Simulation summary

Q: What does HSE06+D3 give for α-bismuth monoiodide?
A: The net magnetic moment μ is 0.00 μB/atom.

Q: What does r2SCAN give for lithium vanadyl silicate (space group P4/nmm)?
A: The net magnetic moment μ is 0.11 μB/atom.

Task: estimate the r2SCAN result for Rb3SBr (space group R3c).
Answer: net magnetic moment μ 0.00 μB/atom

Task: estimate the r2SCAN+U result for NaLaNiRuO<sub>6</sub> (space group C2/c) (remark: the magnetic order is undecided).
Answer: net magnetic moment μ 0.40 μB/atom

Q: What does r2SCAN+rVV10 give for CsCl·2H2O (space group P4mm)?
A: The net magnetic moment μ is 0.00 μB/atom.

Q: What does PBE give for Na<sub>2</sub>MnFeH<sub>6</sub> (space group R3m)?
A: The net magnetic moment μ is 0.50 μB/atom.

Q: What does PBE give for Mn<sub>4</sub>IrPt<sub>3</sub> (space group I4/mmm)?
A: The net magnetic moment μ is 0.00 μB/atom.

Task: estimate the PBE result for lanthanum niobate (space group I4<sub>1</sub>/a).
Answer: net magnetic moment μ 0.00 μB/atom